With r²SCAN with semicore states, we obtain for an O atom (bonded to 1 In and 2 Ga at 1.84 to 2.16 Å) in amorphous oxide of In and Ga in the atomic ratio 1:5 (undefected host, quenched structure no. 4) (remark: such values missed their lab check; a learned potential made the glass) a ¹⁷O quadrupolar coupling constant C_Q of 5.95 MHz.
Calculations on an O atom (bonded to 2 Ga and 1 Zn; 2.20 Å from the defect) at an O vacancy (charge 0; the missing O was bonded to 2 Ga and 1 Zn; nearest metals Ga at 1.6 Å, Zn at 1.8 Å, Ga at 2.3 Å, Ga at 2.5 Å and Zn at 3.4 Å) in amorphous oxide of Ga and Zn in the atomic ratio 2:1 with r2SCAN meta-GGA (remark: such values missed their lab check; a learned potential made the glass) yield a ¹⁷O quadrupolar coupling constant C_Q of 4.35 MHz and a quadrupole asymmetry parameter η of 0.54.
Calculations on an O atom (bonded to 2 Ga and 1 Zn at 1.88 to 1.94 Å) in amorphous oxide of Ga and Zn in the atomic ratio 1:1 (undefected host, quenched structure no. 5) with r²SCAN with semicore states (remark: such values missed their lab check; a learned potential made the glass) yield a ¹⁷O quadrupolar coupling constant C_Q of 4.90 MHz.
With r2SCAN meta-GGA, we obtain for an O atom (bonded to 1 Ga and 2 Zn; 3.50 Å from the defect) at interstitial H (charge -1; as a hydroxyl; nearest metals In at 2.6 Å, In at 2.6 Å, Ga at 2.7 Å, Ga at 2.8 Å and Ga at 3.0 Å) in amorphous In-Ga-Zn oxide (In:Ga:Zn = 1:2:1) (remark: such values missed their lab check; a learned potential made the glass; metals trap two of the electrons, and in HSE06 such forms are almost never as stable as charge +1; includes a lasting rearrangement of the glass) a ¹⁷O quadrupolar coupling constant C_Q of 4.35 MHz and a quadrupole asymmetry parameter η of 0.48.
With HSE06 on r²SCAN geometries, we obtain for an O atom (bonded to 2 Ga and 1 Zn; 3.47 Å from the defect) at an O vacancy holding two H (charge +2; as one H on metal and a hydroxyl; the missing O was bonded to 2 In and 2 Zn; nearest metals In at 2.1 Å, In at 2.1 Å, Zn at 2.2 Å, Zn at 2.5 Å and Ga at 3.4 Å) in amorphous InGaZnO4 (cooled at 3 K/ps) (remark: such values missed their lab check; a learned potential made the glass) a ¹⁷O quadrupolar coupling constant C_Q of 5.04 MHz.
Calculations on an O atom (bonded to 1 In, 1 Ga and 1 Zn; 2.65 Å from the defect) at an O vacancy holding two H (charge 0; as two H on metals; the missing O was bonded to 1 In, 1 Ga and 1 Zn; nearest metals Zn at 2.1 Å, Ga at 2.2 Å, In at 2.6 Å, Ga at 2.8 Å and Zn at 3.1 Å) in In-Ga-Zn oxide (amorphous, 1:4:1 metal atomic ratio) with HSE06 on r²SCAN geometries (remark: such values missed their lab check; a learned potential made the glass) yield a ¹⁷O quadrupolar coupling constant C_Q of 4.72 MHz.
With r2SCAN meta-GGA, we obtain for an O atom (bonded to 3 Ga; 2.70 Å from the defect) at an O vacancy holding one H (charge +1; as H on metal; the missing O was bonded to 3 Ga; nearest metals Ga at 1.8 Å, Ga at 2.2 Å, Ga at 2.3 Å, Ga at 3.1 Å and Ga at 3.6 Å) in amorphous Ga₂O₃ (remark: such values missed their lab check; a learned potential made the glass) a ¹⁷O quadrupolar coupling constant C_Q of 4.68 MHz and a quadrupole asymmetry parameter η of 0.35.
With HSE06 on r²SCAN geometries, we obtain for an O atom (bonded to 1 In and 2 Ga; 2.77 Å from the defect) at an O vacancy (charge 0; the missing O was bonded to 3 In and 1 Ga; nearest metals Ga at 1.6 Å, In at 2.0 Å, In at 2.6 Å, In at 2.6 Å and In at 3.6 Å) in In-Ga-Zn oxide (amorphous, 3:2:1 metal atomic ratio) (remark: such values missed their lab check; a learned potential made the glass) a ¹⁷O quadrupolar coupling constant C_Q of 5.72 MHz.